Formula; System; Theory; Remark; Result
breaking of the silicon-silicon bond in SiH2(SiH3)-SiH3 (a molecular model of silicon) by the F⁻ ion in water; explicit solvation by 3 further H2O, 1 mol dm⁻³ etchant, by an associative mechanism; ωB97M-V/SMD//B3LYP-D4; "this method missed its lab check; rough, as its top isn't a saddle"; "effective activation Gibbs energy at 25 °C (maximum rise above the lowest preceding minimum, reactants included) 98.0 kJ mol⁻¹; log10 of the Eyring rate constant per bond (s⁻¹) at 25 °C and 1 M etchant -4.4; log k_2 (Eyring, per bond, k_2 in M⁻¹ s⁻¹, 25 °C, infinite dilution) -4.4"
aqueous cleavage of the Si-O bond of Si(OH)3-OAs(OH)2 (a cluster model of arsenic-doped oxide) by acid hydrolysis with H3O⁺; explicit solvation by 3 further H2O, 1 mol dm⁻³ etchant, by an associative mechanism; ωB97M-V/SMD//B3LYP-D4; "this method missed its lab check; probably too high, as the hydronium must stay beside the bond"; "effective activation Gibbs energy at 25 °C (maximum rise above the lowest preceding minimum, reactants included) 78.0 kJ mol⁻¹; log10 of the Eyring rate constant per bond (s⁻¹) at 25 °C and 1 M etchant -0.9; log k_2 (Eyring, per bond, k_2 in M⁻¹ s⁻¹, 25 °C, infinite dilution) -0.9"
Si-O bond-breaking step in wet etching of borosilicate glass (cluster model SiF3-OB(OH)3⁻) by aqueous OH⁻; second alternative to the lowest reaction path found, via an associative mechanism, 3 extra explicit waters, c(etchant) = 1 mol/L; PBE0-D3(BJ)/SMD//B3LYP-D4; "this method missed its lab check; continuum solvation is poor at so high a charge"; effective activation Gibbs energy at 25 °C (maximum rise above the lowest preceding minimum, reactants included) 59.4 kJ mol⁻¹
the aqueous cleavage of the Si-N bond of Si(NH2)3-NH2 (a cluster model of silicon nitride) by water (helped by H2SO4); 3 further explicit waters, etchant at 1 mol/L, its parts already together, associative path; ωB97M-V/C-PCM//B3LYP-D4; "this method missed its lab check; ωB97M-V's Si-N barriers are far below those from measured etch rates"; "effective activation Gibbs energy at 25 °C (maximum rise above the lowest preceding minimum, reactants and off-path minima included) 42.0 kJ mol⁻¹; log10 k (Eyring, per bond, k in s⁻¹, 25 °C, 1 M preassociated etchant) 5.4"
breaking of the Si-O bond in a cluster model of SiO2, Si(OSiH3)(OH)F-OSiH3, on reaction with H3PO4 in the aqueous phase; explicit solvation by 3 further H2O, 1 mol dm⁻³ etchant, by an associative mechanism; ωB97M-V/SMD//B3LYP-D4; this method missed its lab check; "effective activation Gibbs energy at 25 °C (maximum rise above the lowest preceding minimum, reactants included) 53.9 kJ mol⁻¹; log10 of the Eyring rate constant per bond (s⁻¹) at 25 °C and 1 M etchant 3.4; log k_2 (Eyring, per bond, k_2 in M⁻¹ s⁻¹, 25 °C, infinite dilution) 3.4"
Si–O bond cleavage in Si(OH)3-OZr(OH)3 (zirconium silicate cluster model) by OH⁻ in aqueous solution; 3 additional explicit water molecules, 1 M etchant, associative pathway, not the lowest path found; PBE0-D3(BJ)/SMD//B3LYP-D4; "this method missed its lab check; the metal has fewer neighbors than in many solids, so may react far more easily than its film; the metal may hold too few waters; forms with a further bridge, which can be much lower, were left out"; effective activation Gibbs energy at 25 °C (maximum rise above the lowest preceding minimum, reactants included) 82.5 kJ mol⁻¹
aqueous B–O bond breaking by the OH⁻ ion in borosilicate glass modeled as the cluster [B(OH)F2-OSiH3]⁻; 3 extra explicit H2O, [etchant] = 1 M, dissociative mechanism; PBE0-D3(BJ)/SMD//B3LYP-D4; "this method missed its lab check; continuum solvation is poor at so high a charge"; "effective activation Gibbs energy at 25 °C (maximum rise above the lowest preceding minimum, reactants included) 90.5 kJ mol⁻¹; log10 of the Eyring rate constant per bond (s⁻¹) at 25 °C and 1 M etchant -3.1"
the aqueous cleavage of the Sn-O bond of Sn(OH)3-OSn(OH)3 (a cluster model of SnO2) by acid hydrolysis with H3O⁺; 4 further explicit waters, etchant at 1 mol/L, hydrolysis; ωB97M-V/SMD//B3LYP-D4; "this method missed its lab check; the metal has fewer neighbors than in many solids, so may react far more easily than its film; the metal may hold too few waters; ωB97M-V's barriers on metals are below measured ones; forms with a further bridge, which can be much lower, were left out"; "effective activation Gibbs energy at 25 °C (maximum rise above the lowest preceding minimum, reactants included) 41.4 kJ mol⁻¹; log10 of the Eyring rate constant per bond (s⁻¹) at 25 °C and 1 M etchant 5.5"
HF-induced Si–Si bond scission in the silicon model cluster Si(SiH3)2(OH)–SiH3 in the aqueous phase; 1 further explicit water, etchant at 1 mol/L, associative path; ωB97M-V/C-PCM//B3LYP-D4; "this method missed its lab check; a lower path may exist"; "effective activation Gibbs energy at 25 °C (maximum rise above the lowest preceding minimum, reactants included) 162.6 kJ mol⁻¹; log10 of the Eyring rate constant per bond (s⁻¹) at 25 °C and 1 M etchant -15.7"
aqueous reaction Si(OH)3-OH + HF2⁻ (Si–O bond scission); 1 further explicit water, etchant at 1 mol/L, associative path; r2SCAN-D4/SMD//B3LYP-D4; "this method missed its lab check; with so few waters the separated reactants lie too high, so the etchant seems too reactive"; "effective activation Gibbs energy at 25 °C (maximum rise above the lowest preceding minimum, reactants included) 38.4 kJ mol⁻¹; log10 of the Eyring rate constant per bond (s⁻¹) at 25 °C and 1 M etchant 6.1"
the aqueous cleavage of the Si-N bond of Si(OH)3-NH2 (a cluster model of silicon nitride) by NH2OH (by its O); 3 further explicit waters, etchant at 1 mol/L, associative path; DLPNO-CCSD(T)/CBS//B3LYP-D4 plus ωB97M-V/SMD solvation; "this method missed its lab check; ωB97M-V's Si-N barriers are far below those from measured etch rates"; "effective activation Gibbs energy at 25 °C (maximum rise above the lowest preceding minimum, reactants included) 55.6 kJ mol⁻¹; log10 of the Eyring rate constant per bond (s⁻¹) at 25 °C and 1 M etchant 3.1"
the aqueous cleavage of the Ta-O bond of TaO(OH)2-OTaO(OH)2 (a cluster model of Ta2O5) by H2SO4; 3 further explicit waters, etchant at 1 mol/L, its parts already together, a path on which the metal first binds the new group; ωB97M-V/C-PCM//B3LYP-D4; "this method missed its lab check; the metal has fewer neighbors than in many solids, so may react far more easily than its film; the metal may hold too few waters; ωB97M-V's barriers on metals are below measured ones; forms with a further bridge, which can be much lower, were left out"; "effective activation Gibbs energy at 25 °C (maximum rise above the lowest preceding minimum, reactants included) 78.4 kJ mol⁻¹; log10 k (Eyring, per bond, k in s⁻¹, 25 °C, 1 M preassociated etchant) -0.9"